First-principles data

formula, symmetry, system, functional, remark, result
orthorhombic Ti3C2N, Immm, -, DFT-PBEsol, -, density of states within about 0.2 eV of the Fermi level 0.262 states/eV per atom
Pd6MnNiS8, P2/m, "+1% uniaxial strain along [100], other dimensions held", hybrid DFT (HSE06), -, largest spin moment on one atom 4.333 μB
monoclinic ordered Fe5Sn0.5Ge0.5, C2/m, in the Fe10SnPb lattice, DFT (r2SCAN), -, density of states within about 0.4 eV of the Fermi level 0.629 states/eV per atom; spin polarisation near the Fermi level -48.43 %; largest spin moment on one atom 2.876 μB
cubic LaPd2, Fd-3m, in the YbPd2 lattice, DFT-PBEsol, doubtful: two programs disagree under PBEsol, density of states within about 0.2 eV of the Fermi level 0.519 states/eV per atom
monoclinic Sc5GeSeS4, C2/m, +1.2% (010) biaxial strain, MACE-MPA-0 (machine-learned potential), -, volume 20.6 Å³ per atom
monoclinic Hf5Au, C2/m, -, DFT (r2SCAN), -, formation energy -0.13 eV per atom
tetragonal EuCuSBr, P4/nmm, -, SevenNet-l3i5 (machine-learned potential), -, formation energy -1.15 eV per atom
triclinic CuCoBr2I2, P1, -, SCAN+rVV10, -, magnetic moment 0.08 μB per atom
Pb2H3Br, P-3m1, -, PET-OMat-S (machine-learned potential), -, formation energy 0.07 eV per atom
rhombohedral Ta6Al7, R-3m, [11-20] axis strained uniaxially by -3%, EAM (force field), -, volume 17.4 Å³ per atom
monoclinic Ca2Nb2O7, P2_1, -, DFT (r2SCAN), without LO-TO splitting, highest zone-center phonon 874 cm⁻¹
cubic Co7Cu, Fm-3m, in the Pd7Cu lattice, BEEF-vdW, -, magnetic moment 1.63 μB per atom